Computed values

optB88-vdW//rev-vdW-DF2 predicts that NHNH(ads) → 2 NH(ads) on Pt(111) (remark: not checked against measurements) has a reaction energy E_rxn, non-interacting separate adsorbates of -1.20 eV.
RPBE//r2SCAN+rVV10 gives the etch step (*Si)(*SiF)2SiF + H(g) → Si-H-Si, with the radical bridging the two atoms whose bond has parted (H• breaking the Si-Si chain bond) on F/Si(110) at a coverage of one F on every top-layer Si atom (A_cell = 1.25 nm²) (remark: not checked against measurements) a reaction energy ΔE_r (product relative to isolated reactants) of -0.22 eV.
r2SCAN+rVV10//rev-vdW-DF2 predicts that the reaction Cu(hfac)2* + H* → Cu(hfac)* + Hhfac* on Al/Cu-terminated η2-CuAl(001) (axes b < c < a) (Hhfac: hexafluoroacetylacetone (enol), hfac: hexafluoroacetylacetonate) (remark: this method puts whole depositions too far uphill) has a reaction energy E_rxn, non-interacting separate adsorbates of -1.18 eV.
RPBE//rev-vdW-DF2 gives the decomposition of surface-bound Ni(PF3)2 to surface-bound Ni(PF3) and PF3 on aluminum-terminated NiAl(100) (remark: this method puts whole depositions too far uphill) a reaction energy E_rxn, non-interacting separate adsorbates of -1.04 eV.
rev-vdW-DF2 gives the reaction SiH2I2* → SiHI2* + H* on Si-terminated MnP-type RhSi(011) (axes b < a < c) precovered with 4.4 CH2CHCH2 per nm² (slab cell with a surface area of 1.58 nm²) (remark: not checked against measurements; the layer rearranges into a higher form than its reference, and a lower one may exist) a reaction energy E_rxn, non-interacting separate adsorbates of -0.72 eV.
r2SCAN+rVV10//rev-vdW-DF2 predicts that CHNH* → CH* + NH* on HfSi(210) (Si-term., b < c < a) (remark: not checked against measurements) has a reaction energy E_rxn, non-interacting separate adsorbates of -1.15 eV.
optB88-vdW//rev-vdW-DF2 gives the decomposition of Rh(C2H4)2* to Rh(C2H4)* + C2H4* on AlCl-covered Al/Rh-terminated RhAl(110) at 5.9 AlCl/nm² (slab cell with a surface area of 1.01 nm²) (remark: this method puts whole depositions too far uphill; an adsorbed state may be short-lived) a reaction energy E_rxn, non-interacting separate adsorbates of -0.66 eV.
optB88-vdW//rev-vdW-DF2 gives the reaction HfHCl2* → HfHCl* + Cl* on Hf/N-terminated HfN(100) (remark: this method puts whole depositions too far uphill) a reaction energy E_rxn, non-interacting separate adsorbates of 0.24 eV.
RPBE//rev-vdW-DF2 predicts that the reaction Al(C2H5)2(Cp)* → Al(C2H5)2* + (Cp)* on Al/Ru-terminated RuAl(110) (remark: this method puts whole depositions too far uphill; an adsorbate's ring lies on the surface, and has nearly left its metal) has a reaction energy E_rxn, non-interacting separate adsorbates of -0.64 eV.
r2SCAN+rVV10//rev-vdW-DF2 predicts that Ir(acac)2(ad) → Ir(CH3C(O)CHC(CH2)O)(acac)(ad) + H(ad) on the (100) face of iridium (acac: acetylacetonate) (remark: this method puts whole depositions too far uphill) has a reaction energy E_rxn, non-interacting separate adsorbates of -0.89 eV.
rev-vdW-DF2 predicts that bond scission in adsorbed SiI3CH3 yielding SiI2CH3* + I* on the Si/Ti-terminated (131) plane of the C54 polymorph of TiSi2 (Miller indices for a < b < c) (remark: not checked against measurements; an adsorbate has partly split) has a reaction energy E_rxn, non-interacting separate adsorbates of -1.17 eV.
PBE0-D3(BJ) on r2SCAN+rVV10 geometries predicts that the reaction B-N + HBr → B-Br + H-N of one molecule with one B-N bond in amorphous sp²-bonded BN (lowest found in a search over such bonds) (remark: the same calculation in r2SCAN+rVV10 missed its lab check on reaction energies; the glass is a bond-switching model) has a reaction energy relative to the gas-phase molecule and the pristine glass (negative = exothermic) of -2.15 eV.
rev-vdW-DF2//r2SCAN+rVV10 predicts that the reaction GaCl3(g) + NH2* → NH(GaCl2)* + HCl(g) (exchange with a surface group; the two bonds swap partners) at a surface Al atom on H-terminated AlN(0001) apart from the reaction site (three-quarters of the surface atoms H-terminated, an adjacent Al among them, A = 1.00 nm² per cell) (remark: not checked against measurements; the surface rearranged as it relaxed) has an energy of the separated products relative to the separated reactants of -0.50 eV.
rev-vdW-DF2 on r2SCAN+rVV10 geometries predicts that the reaction Si-N + H2 → Si-H + H-N of one molecule with one Si-N bond in vitreous Hf2Si2O5N2 (N bound to 3 Si is displaced from Si with 2 O and 2 N ligands, at a single representative 1.69 Å bond forming Si–N–Si angles of 120° and 151°) (remark: the same calculation in r2SCAN+rVV10 missed its lab check on reaction energies; a learned potential made the glass; other bonds change too; the search is unsure in glasses with a metal; the attacked bond doesn't fully break) has a reaction energy relative to the gas-phase molecule and the pristine glass (negative = exothermic) of 1.28 eV.
HSE06-D3(BJ)//r2SCAN+rVV10 gives the reaction O-H* + Si2Cl6 → O-Si(SiCl3)Cl2* + HCl (first ligand exchange; SiCl3 = trichlorosilyl) on monoclinic ZrO2(-111) bearing 4.5 bridging OH per nm² (hydroxylated) (A_cell = 1.33 nm²) (remark: not checked against measurements) a reaction energy with reactants and products at infinite separation of -1.84 eV and a reaction energy from separated reactants to separated products at the most favorable site found of -1.93 eV.
rev-vdW-DF2 gives the reaction TiCpCl2* → TiCpCl* + Cl* on Si/Ti-terminated Ti5Si3(0001) (remark: this method puts whole depositions too far uphill; the program warned about an electronic state; an adsorbate's ring lies on the surface, and has nearly left its metal) a reaction energy E_rxn, non-interacting separate adsorbates of -0.60 eV.